DFT results

Calculations on a freestanding (001) thin film (t = 0.59 nm) of TaAs (I41md) (non-symmetric slab, 4 layers of atoms, tantalum-terminated upper face decorated with ordered fluorine adatoms (8.4 nm⁻²), at 300 K, current parallel to the less resistive <100> axis in the film plane) with r2SCAN (remark: not checked against measurements; for the clean film: magnetic here, unlike the bulk, perhaps spuriously) yield a ballistic conductance normalized to the clean-film value in the same crystallographic direction of 1.01.